Simulation summary

Formula, Symmetry, System, Method, V/N [Å^3/atom]
Ta4W2TiAl, "P4/mmm, tetragonal", "(2,2) superlattice", HSE06, 17.0
Co2PtPdSi2, P-4m2, -, PBEsol, 13.5
ordered Hf1.5Zr1.5Ru2Ir, "P4/mmm, tetragonal", "(1,1) superlattice", HSE06, 17.1
GeInBiSe, "P3m1, trigonal", -, rev-vdW-DF2, 30.6